{"formula": "4-atom Cu nanocluster on NH2- and H-functionalized Si(100)-(2×1) (one of each per dimer, all NH2 along one edge of the row)", "case": "no reaction with the surface", "xc": "DFT (PBEsol)", "remark": "the same calculation in r2SCAN+rVV10 missed its lab check; may include a change of the surface itself; an atom lies within the surface; rests on an intact structure that is metastable against reacting with the surface", "energy of the heaped or upright form less the flat-lying form [eV]": -0.12}
{"formula": "amorphous InGaZnO4 of low density (4.75 g/cm³)", "case": "Zn atom (bonded to 4 O; 3.67 Å from the defect) at interstitial H (charge +1; as a hydroxyl; nearest metals In at 2.6 Å, In at 2.6 Å, Zn at 3.7 Å, Zn at 3.7 Å and Zn at 3.8 Å)", "xc": "r2SCAN meta-GGA", "remark": "such values missed their lab check; a learned potential made the glass", "⁶⁷Zn C_Q [MHz]": -16.2, "η (EFG)": 0.30}
{"formula": "the gas-phase protolysis Ru(C2H5)Cp(CO)2 + HI → Ru(C2H5)I(CO)2 + CpH", "xc": "ωB97X-D3(BJ)", "activation entropy ΔS‡ at 298 K and 1 bar for the singlet pathway from isolated reactants [J/(mol K)]": -147.9, "ΔZPVE from the separated reactants to the singlet TS [kJ mol⁻¹]": 1.2}
{"formula": "RuO2* → RuO* + O* on Ru(0001) precovered with 3.9 CO/nm²", "case": "slab area 1.02 × 10⁻¹⁴ cm² per cell", "xc": "r2SCAN+rVV10//rev-vdW-DF2", "remark": "the same calculation in rev-vdW-DF2 missed its lab check on clean surfaces' barriers; the clean surface was searched harder than the layer", "transition-state destabilization relative to the clean surface, both energies referenced to the gas (positive = less stable) [eV]": 0.61}
{"formula": "amorphous HfO2 film with TiN(001) top and bottom electrodes", "case": "mean line of the regular N atoms inside the electrode in a stack", "xc": "LAK ΔSCF on r2SCAN geometries", "remark": "one small model of the interface; the stack has a lower, rebuilt form", "nitrogen 1s photoelectron binding energy E_b below the Fermi level, calibrated to one experimental reference line [eV]": 397.06}
{"formula": "the reaction MoO(NH2)Cl2* → MoO(NH)Cl2* + H* on Mo/N-terminated β-Mo2N(001)", "xc": "optB88-vdW//rev-vdW-DF2", "remark": "the same calculation in rev-vdW-DF2 missed its lab check", "activation energy from the adsorbed reactant [eV]": 1.42}
{"formula": "SiO2(101) (α-cristobalite, single SiOH: 4.9 nm⁻²)", "case": "N atom (in C4H12N2Sn; bonded to 2 C and Sn; accepting an H bond from O) of the adsorbed product of the step O-Sn(NMe2)3* + H → O-Sn(NMe2)2* + HNMe2 (earlier: Sn(NMe2)4 binds at O-H and loses NMe2 as HNMe2), 0.61 nm⁻² coverage", "xc": "PBEsol ΔSCF on r2SCAN+rVV10 geometries", "remark": "not checked against measurements; the product may have lower forms", "XPS chemical shift of N 1s relative to nitrogen bonded to 2 C and Sn in gaseous tetrakis(dimethylamino)tin [eV]": 0.46}
{"formula": "bare Cu(111)", "case": "reaction phenol → C6H5O* + H* (by C-H scission), 0.88 nm² cell", "xc": "r2SCAN+rVV10", "C–H separation at the saddle point for the bond that breaks [angstrom]": 1.66, "lower bound on the saddle-point imaginary frequency [1/cm]": 966}
{"formula": "clean m-HfO2(-111)", "case": "Ti atom (bonded to 4 Cl, and to O of the surface) of intact adsorbed TiCl4, 0.76 nm⁻² coverage", "xc": "r2SCAN ΔSCF on r2SCAN+rVV10 geometries", "remark": "not checked against measurements; less sure, as electrons probably drifted into a level that the hole pulls down; less sure for a transition metal in a compound", "Ti 2p3/2 BE shift from Ti with 4 bonded Cl neighbors in TiCl4 vapor [eV]": -1.53, "final-state term of ΔBE(Ti 2p3/2) vs. gas-phase TiCl4 (reference Ti bonded to 4 Cl) [eV]": -1.46}
{"formula": "isolated Li atom on a suspended pristine 1T-HfS2 monolayer", "case": "at the top of the penetration barrier", "xc": "r2SCAN+rVV10", "remark": "the spin state depends on the k-mesh", "Hirshfeld spin population of Li, N↑ − N↓ [μB]": 0.00, "total spin magnetic moment [μB]": 1}
{"formula": "t-ZrO2 (100) slab in vacuum (P42/nmc, 8 cation layers)", "case": "indexing cell: 3.6 × 3.6 × 5.2 Å, adsorbate: O (as peroxide), coverage per face: 1 O per 37 Å² cell", "xc": "PBEsol on r2SCAN+rVV10 geometries", "remark": "not checked against measurements; it may have no barrier to the lower form; only metastable", "surface energy (mean of both faces, relative to the crystal and free O2 at 0 K) [J/m²]": 1.5, "total energy referenced to the bulk monoclinic (P21/c) crystal and isolated O2 molecules at T = 0 K [meV per cation]": 503.6, "abs(E_vac(top face) − E_vac(bottom face)) [eV]": 0.00}
{"formula": "BuNH2 adsorbed on bare Mo(110)", "case": "0.89 intact molecules per nm²", "xc": "r2SCAN+rVV10", "Bader charge on the adsorbate (net, positive for electron loss) [e]": -0.01, "ΔWF on adsorption [eV]": -1.08}
{"formula": "amorphous In-Ga oxide (In:Ga = 3:1)", "case": "O atom (neighbours Ga at 1.84 Å (which has 3 O), In at 2.21 Å (5 O), In at 2.32 Å (6 O), In at 2.37 Å (5 O); 2.76 Å from the defect) at an O vacancy (charge +1; the missing O was bonded to 3 In and 1 Ga; nearest metals Ga at 1.8 Å, In at 2.3 Å, In at 2.4 Å, In at 3.2 Å and In at 3.7 Å)", "xc": "LAK on r2SCAN geometries", "remark": "a learned potential made the glass; it may ionize in a larger cell; this form is never the stable one in HSE06", "s-projected atomic spin population (PAW sphere) [electrons]": 0.006, "p-orbital spin population in the atom's PAW sphere [electrons]": 0.047}
{"formula": "CH2C* + O* → CHC* + OH* on Rh(211)", "xc": "r2SCAN+rVV10//rev-vdW-DF2", "remark": "not checked against measurements; the slab's lower magnetic state isn't used", "reaction energy E_rxn, non-interacting separate adsorbates [eV]": -0.72}
{"formula": "3-layer stack of BN in Ab Bc Ab stacking", "case": "notation starts at the bottom, capitals mark anions, subject to a perpendicular field D/ε0, positive when directed upward, structure kept fixed, step is the potential change from the lower vacuum to the upper, net of the bare applied-field drop", "xc": "rev-vdW-DF2", "remark": "not checked against measurements", "potential step ΔV under a vertical field of -2 V/nm [mV]": -1256.8, "potential step ΔV under a vertical field of -1 V/nm [mV]": -628.5, "potential step ΔV under a vertical field of -0.4 V/nm [mV]": -251.4, "potential step ΔV under a vertical field of 0 V/nm [mV]": 0.0, "potential step ΔV under a vertical field of 0.4 V/nm [mV]": 251.4, "potential step ΔV under a vertical field of 1 V/nm [mV]": 628.5}
{"formula": "amorphous Si3N4 functionalized with NH2 (4.3/nm²) and NH (4.3/nm²)", "case": "etch step (*N)3Si(NH2) + HF(g) + NH3(g) → (*N)2SiF(NH2) + *NH + NH3(g) (HF breaking the Si-N back bond, with NH3 as the proton's relay), Si site with initial Si-N bond lengths of 1.72, 1.75, 1.77 and 1.77 Å, cleavage of the 1.77 Å bond, 1.16 nm² surface cell", "xc": "r2SCAN+rVV10", "remark": "this method missed its lab check on barriers; its edge-sharing tetrahedra may be unusually reactive; one patch of a glass that a learned potential made; one site of one small amorphous model; the surface is metastable, as it has a lower form", "reaction barrier measured from the adsorbed initial state [eV]": 2.01, "ΔE_TS vs. isolated reactants [eV]": 0.60, "backward activation energy E_a,b (adsorbed products as reference) [eV]": 2.20}
{"formula": "InP (indium phosphide)", "case": "H interstitial, charge +1, atom: In with 1 H at 2.14 Å and 3 P at 2.50 Å, 2.1 Å from the defect", "xc": "r2SCAN ΔSCF", "remark": "such values missed their lab check, which had only other elements; one k-point can split like atoms by about 0.3 eV", "binding-energy shift of the In 3d photoemission peak from its position in the defect-free material [eV]": 0.87, "initial-state In 3d binding-energy shift with respect to the pristine crystal [eV]": 0.87, "ΔE_B(In 3d) due to final-state effects (vs. the pristine host) [eV]": 0.00}
{"formula": "gas-phase ion-pair formation e⁻ + GaMe2(Me-amd) → GaMe(Me-amd)⁺ + CH3⁻ + e⁻", "case": "Me-amd: N,N'-dimethylacetamidinato", "xc": "r2SCAN-D4//ωB97X-D3(BJ)", "remark": "not checked against measurements", "E_th (thermochemical, 0 K) [eV]": 8.42}
{"formula": "bare (100) face of TiN", "case": "Mo(C6H6)2 adsorbed on a full inhibitor layer of acetylacetone (enol) (bound by Hacac → C5H7O2* + ½ H2; 3.4 per nm²), less one molecule per cell,, 1.78 nm² of surface per supercell", "xc": "transition-state theory on rev-vdW-DF2//r2SCAN+rVV10", "remark": "not checked against measurements; a structure isn't fully relaxed; its electronic state is in doubt; with estimated vibrations", "lg(k_des/s⁻¹), molecular desorption, T = 150 °C": 12.5}
{"formula": "interstitial O in amorphous In-Ga-Zn oxide (In:Ga:Zn = 5:1:3)", "case": "Fermi level at the conduction band minimum, against ½O2", "xc": "HSE06 (relaxed in HSE06)", "remark": "a learned potential made the glass; not checked against measurements, and a related check on crystals missed", "standard deviation of the formation energy over sites, charge state 0 [eV]": 0.22, "standard deviation of the formation energy over sites, charge state -1 [eV]": 0.25, "standard deviation of the formation energy over sites, charge state -2 [eV]": 0.42}
{"formula": "tetragonal BaTiO3", "sg": "#99", "case": "B-for-Ba substitution", "xc": "r2SCAN with HSE06 band edges + a hydrogenic model with r2SCAN's band mass", "remark": "the perfect host is probably unstable at 0 K; the host's gap is unsure; this method missed its lab check", "(+1/0) CTL above the VBM [eV]": 3.31, "(+1/0) CTL below the CBM [eV]": 0.00}
{"formula": "amorphous Al2O3 surface with OH at an areal density of 7.2 nm⁻²", "case": "Cl atom (in C3H7Cl2Si; bonded to Si; one of 2 alike) of reacted Si(nPr)Cl3 (split into C3H7Cl2Si (on O) and Cl (with no bond to the surface)), 0.90 nm⁻² coverage", "xc": "r2SCAN+rVV10", "remark": "one small patch, and a learned potential made the glass; the surface is metastable, as it has a lower form; other products may be lower", "Cl–Si bond length [angstrom]": 2.05, "vertical position with respect to the top non-H surface atom prior to adsorption [angstrom]": 0.6}
{"formula": "wurtzite Al0.75Sc0.25N with Gd on 4.17% of the cation sites", "case": "stress-free, one quasi-random Al34Sc12Gd2N48 cell, uniform polarization reversal through the layered hexagonal structure", "xc": "r2SCAN meta-GGA", "½ΔP on switching, c-axis component [μC cm⁻²]": 114.5}
{"formula": "an O vacancy near the interface of Al2O3 on As-terminated In0.5Ga0.5As(001)", "case": "5.2 Å into the amorphous Al2O3 from interface 1, the upper As-terminated (001) face of In0.5Ga0.5As against Al2O3, at a site bonded to 3 Al", "xc": "HSE06 hybrid DFT", "remark": "one site in one model; this method missed its lab check", "isotropic 27Al hyperfine parameter at the most spin-polarized atom in charge state +1 [MHz]": 380.4}
{"formula": "O dangling bond (back-bonded to two Al atoms) with added H near the amorphous Al2O3/monolayer MoS2 interface", "case": "within non-crystalline Al2O3, 0.9 Å from interface no. 2", "xc": "HSE06+D3(BJ)", "remark": "one site in one model; shallow levels aren't counted; a lower structure may be missing", "lowest-energy charge state throughout the monolayer MoS2 gap [e]": 0.00}
{"formula": "bare NiSi(010), in the setting Pnma, whose b is the shortest axis", "case": "reacted SiHCl3 (split into Cl2HSi (on Ni and Si) and Cl (on Si)), coverage 0.89 per nm²", "xc": "r2SCAN on r2SCAN+rVV10 geometries", "remark": "the thin slab distorts; the surface is metastable, as it has a lower form; other products may be lower", "WF after adsorption [eV]": 4.82}
{"formula": "cubic BAs", "case": "H-for-As substitution, -1 charge state, 1 unpaired spin, H displaced from the lattice site on relaxation, without phonon-carrier scattering", "xc": "HSE06 (partly with r2SCAN force constants) + T-matrix and Boltzmann transport", "remark": "the same calculation in r2SCAN missed its lab check on dopants that give free carriers; leaves out scattering by the defect's spin or reorientation", "phonon thermal conductivity at 300 K and a defect density of 1 × 10¹⁷ cm⁻³ [W/m-K]": 1570, "lattice thermal conductivity at 300 K for a defect concentration of 1 × 10¹⁸ cm⁻³ [W/m-K]": 1190, "lattice heat conductivity for 1 × 10¹⁹ defects per cubic centimeter at 300 K [W/m-K]": 417, "phononic thermal conductivity at 300 K with 1 × 10²⁰ defects per cubic centimeter [W/m-K]": 108}
{"formula": "interstitial H2 in amorphous Ga-Zn-O (Ga:Zn = 1:2)", "case": "void-adjacent site average", "xc": "HSE06 + transition-state theory with r2SCAN prefactors", "remark": "a learned potential made the glass; not checked against measurements", "log10 of the lowest-barrier hop's rate per second, charge 0, H2 moving to another site, at 100 °C": 0.0, "log10 of the lowest-barrier hop's rate per second, charge 0, H2 moving to another site, at 250 °C": 3.4, "log10 of the lowest-barrier hop's rate per second, charge 0, H2 moving to another site, at 400 °C": 5.4}
{"formula": "Be/Sb co-substituted anatase TiO2 with 1 Be and 2 Sb on the Ti sublattice per 8 f.u.", "case": "lowest in energy of the arrangements tried, cell shape and volume relaxed, space group P1", "xc": "DFT (PBEsol)", "remark": "not checked against measurements", "lowest zone-centre optical mode frequency (24-atom cell, LO–TO splitting neglected) [1/cm]": 61, "Gamma-point frequency of the top optical branch (24-atom cell, nonanalytic term omitted) [1/cm]": 944}
{"formula": "L12 VRh3", "xc": "r2SCAN meta-GGA", "remark": "not checked against measurements", "fraction of the total Fermi surface area in closed hole pockets [%]": 53, "fraction of the total Fermi surface area in closed electron pockets [%]": 48}
{"formula": "amorphous phase of In-Ga-Zn-O with 4:2:3 cation stoichiometry", "case": "O atom (bonded to 4 In; 2.61 Å from the defect) at interstitial H (charge -1; as H on metal; nearest metals Zn at 1.8 Å, In at 1.9 Å, Zn at 3.0 Å, Zn at 3.1 Å and In at 3.2 Å)", "xc": "r2SCAN meta-GGA", "remark": "not checked against measurements; a learned potential made the glass; usually not the lowest form at this charge; without the cell's charged background, about 0.2 eV higher per unit of positive charge; with the core hole its sign may differ", "ΔE_B(O 1s, initial state) with respect to the pristine-film O average [eV]": 0.12, "O 1s BE shift (initial state only, same atom, defective minus pristine) [eV]": -0.23}